First-principles data

HISS run on monoclinic HfO2 in P21/c, interstitial C, net spin 1 μB at charge -1 and 0 μB at charge -2, in a metastable form at charge -1 (remark: one charge is never the lowest (negative U); the host also self-traps holes; such barriers missed their lab check, and real ones can be far lower) finished: non-radiative hole-capture barrier by Marcus theory, starting from charge state -2 = 1.60 eV